Simulation summary

Task: estimate the r2SCAN result for tetragonal B2MoV2 (space group P4/mbm).
Answer: interband part of Im ε(ω) at a photon energy of 3 eV 25 and interband part of Im ε(ω) at a photon energy of 5 eV 13

Q: What does r2SCAN give for trigonal Au2Bi4Pd9 (space group P-3m1)?
A: The Pd 4d electron count per atom (filled states) is 9.4, the mean energy of the filled palladium 4d states measured from the Fermi level is -2.60 eV, the Au 5d electron count per atom (filled states) is 9.7, the mean energy of the filled gold 5d states measured from the Fermi level is -4.39 eV, the Bi 6s electron count per atom (filled states) is 1.8 and the mean energy of the filled bismuth 6s states measured from the Fermi level is -11.07 eV.

Q: What does r2SCAN give for perovskite O3RhSr (space group Pnma)?
A: The Rh 4d electron count per atom (filled states) is 7.0, the mean energy of the filled rhodium 4d states measured from the Fermi level is -3.51 eV, the O 2p electron count per atom (filled states) is 5.0 and the mean energy of the filled oxygen 2p states measured from the Fermi level is -3.38 eV.

Task: estimate the r²SCAN+rVV10 result for tetragonal CsGeI4Tl (space group I4mm).
Answer: V_zz(Cs) -0.56 ×10²¹ V/m², η of the EFG at Cs 0.00, Cs NQCC (absolute value) 0.047 MHz, highest NQR transition frequency for Cs 0.010 MHz, V_zz(Tl) -14.3 ×10²¹ V/m² and η of the EFG at Tl 0.00

Task: estimate the r2SCAN result for cubic CuGa12Y4 (space group Im-3m).
Answer: interband part of Im ε(ω) at a photon energy of 0.5 eV 104, interband part of Im ε(ω) at a photon energy of 0.75 eV 66, interband part of Im ε(ω) at a photon energy of 1 eV 66, interband part of Im ε(ω) at a photon energy of 1.25 eV 50, interband part of Im ε(ω) at a photon energy of 1.5 eV 41 and interband part of Im ε(ω) at a photon energy of 2 eV 33

Task: estimate the r²SCAN+SOC result for tetragonal Cd2CsF6Rb (space group P4/mmm).
Answer: valence-band spin splitting 0.00 meV, α (VB spin splitting) 0.00 eV Å, CB spin splitting 0.00 meV and spin-splitting strength α in the conduction band 0.00 eV Å

Task: estimate the r²SCAN+SOC result for trigonal Co8Sc3Sn (space group P3m1).
Answer: magnetocrystalline anisotropy constant 0.91 MJ/m³, E_MAE 0.12 meV per magnetic atom, magnetic anisotropy field H_K 2.9 T, hardness parameter κ 1.35, upper bound on (BH)_max 126 kJ/m³ and spin contribution to the magnetization 0.79 T

Q: What does r²SCAN+U give for rhombohedral Ag2Cl6KPu (space group R-3)?
A: The formation enthalpy is -1.66 eV/atom.

Q: What does r²SCAN+rVV10 give for monoclinic Np2PaRb2Se6 (space group C2/m)?
A: The a-axis hole mass m_h,a is 13 m0.

Q: What does r2SCAN give for monoclinic AuNiTa (space group C2/m)?
A: The V_zz(Ta) is -8.02 ×10²¹ V/m², the η of the EFG at Ta is 0.67, the Ta NQCC (absolute value) is 615 MHz, the highest NQR transition frequency for Ta is 126 MHz, the V_zz(Ni) is 2.39 ×10²¹ V/m² and the η of the EFG at Ni is 0.15.

Task: estimate the r2SCAN result for rhombohedral IrPt (space group R-3m).
Answer: Ir 5d electron count per atom (filled states) 7.8, mean energy of the filled iridium 5d states measured from the Fermi level -3.93 eV, Pt 5d electron count per atom (filled states) 8.9 and mean energy of the filled platinum 5d states measured from the Fermi level -3.71 eV

Q: What does r2SCAN give for NiIr2Ge4 (space group C2/m)?
A: The Ni-3d N(E_F) per eV per Ni atom is 0.29, the Ir-5d N(E_F) per eV per Ir atom is 0.34, the Ge-4s N(E_F) per eV per Ge atom is 0.032 and the Ge-4p N(E_F) per eV per Ge atom is 0.25.

Q: What does r2SCAN give for rhombohedral Ba2Sn15Sr2 (space group R-3m)?
A: The shortest Sn–Sn bond length is 3.05 Å, the nearest-neighbour bond length d(Sr–Sn) is 3.24 Å and the nearest-neighbour bond length d(Ba–Sn) is 3.64 Å.

Q: What does r2SCAN give for Mn3Pd3Au2 (space group Cmmm)?
A: The volume per atom is 15.5 Å^3/atom.

Q: What does r2SCAN give for SrPdZnSn2 (space group P4/nmm)?
A: The L* is 73, the CIELAB a* (+ red, − green) is 8, the b* value is -1 and the CIELAB chroma C* is 8.

Q: What does r²SCAN shifted to the HSE06 gap+SOC give for monoclinic Br4Cl2ThTl2 (space group C2/m)?
A: The refractive index at 589 nm for light polarized at 51° to a is 2.06, the refractive index along the b axis at 589 nm is 2.07 and the n(589 nm) at 13° from c is 2.11.

Task: estimate the r2SCAN result for tetragonal AsBaPd2Sn (space group P4/nmm).
Answer: V_zz(As) 3.42 ×10²¹ V/m², η of the EFG at As 0.00, As NQCC (absolute value) 25.7 MHz and highest NQR transition frequency for As 12.8 MHz

Q: What does r²SCAN+rVV10 give for tetragonal Ag2RbSbSe4 (space group I-42m)?
A: The conduction-band effective mass parallel to the ab plane is 0.18 m0 and the m_e* along c is 0.26 m0.

Task: estimate the r²SCAN+rVV10 result for tetragonal AgBa2Bi4Pt3 (space group P-4m2).
Answer: density of electronic states at ε_F 0.42 per eV per atom

Task: estimate the r2SCAN result for rhombohedral Au3Hf2Pt3 (space group R32).
Answer: bare conduction-electron plasma energy E_p 3.63 eV, minimum principal-axis bare plasma energy ħω_p,min 3.08 eV, lowest plasmon energy ħω_pl 11.82 eV, fraction of incident sunlight absorbed by an opaque specimen 48 %, luminous transmittance T_lum for a 10 nm thin film 21 % and hyperbolic bandwidth 0.00 eV

Q: What does r2SCAN give for orthorhombic MnN2W (space group Pbcm)?
A: The modulus of rigidity is 130 GPa, the Young's modulus is 337 GPa, the Poisson ratio (ν) is 0.29, the density ρ is 10.9 g/cc, the bulk modulus B is 266 GPa and the universal anisotropy index (5G_V/G_R + K_V/K_R − 6) is 1.8.

Q: What does r2SCAN give for monoclinic Ag2O4Ru (space group C2/m)?
A: The worst-axis ρ_0λ is 76.4 ×10⁻¹⁶ Ω m².

Task: estimate the r²SCAN+rVV10 result for Pb4HgCl8 (space group C2/m).
Answer: nearest-neighbour bond length d(Pb–Cl) 2.81 Å and nearest-neighbour bond length d(Hg–Cl) 3.26 Å

Task: estimate the r2SCAN result for GdLuCu2Ge2 (space group P3m1).
Answer: calculated electronic band gap 0.00 eV